Simulation summary

According to CHGNet 0.3.0+D3(BJ) (machine-learned potential), In<sub>3</sub>Ga<sub>3</sub>Sb<sub>2</sub>P<sub>4</sub> (Cm, monoclinic) has a lowest q = 0 optical phonon frequency ν<sub>opt</sub> (minus sign if imaginary) of 16.70 1/cm.
At the HISS level, BaTiAs<sub>2</sub> (P6<sub>3</sub>/mmc, hexagonal) shows a lowest q = 0 optical phonon frequency ν<sub>opt</sub> (minus sign if imaginary) of 67.72 1/cm.
According to DFT (r2SCAN), AlInO2 (I4mm) (-1% uniaxial strain along [110]) has a lowest q = 0 optical phonon frequency ν<sub>opt</sub> (minus sign if imaginary) of 205.9 1/cm, a ⟨ε<sub>∞</sub>⟩ of 4.483 and an orientationally averaged refractive index in the long-wavelength limit of 2.117.
According to DFT (r2SCAN), RbZnInBr6 (P312) has a lowest q = 0 optical phonon frequency ν<sub>opt</sub> (minus sign if imaginary) of 45.52 1/cm, a ⟨ε<sub>∞</sub>⟩ of 3.105, an orientationally averaged refractive index in the long-wavelength limit of 1.762 and a birefringence n<sub>∥</sub> − n<sub>⊥</sub> relative to the optic axis of -0.174.
According to MACE-MPA-0 (machine-learned potential), SnHg<sub>2</sub>MgTe<sub>4</sub> (I-4, tetragonal) has a lowest q = 0 optical phonon frequency ν<sub>opt</sub> (minus sign if imaginary) of 14.89 1/cm.
At the vdW-DF2 level, ZnN2F2 (C2/m) (at 1 GPa) shows a lowest q = 0 optical phonon frequency ν<sub>opt</sub> (minus sign if imaginary) of 67.17 1/cm.
At the DFT-PBEsol level, YScAg (I4mm, tetragonal) shows a lowest q = 0 optical phonon frequency ν<sub>opt</sub> (minus sign if imaginary) of 106.0 1/cm.
According to DFT-PBEsol, ordered Cd<sub>0.75</sub>Hg<sub>0.25</sub>Se<sub>0.25</sub>Te<sub>0.75</sub> (R3m, rhombohedral) has a lowest q = 0 optical phonon frequency ν<sub>opt</sub> (minus sign if imaginary) of 20.05 1/cm.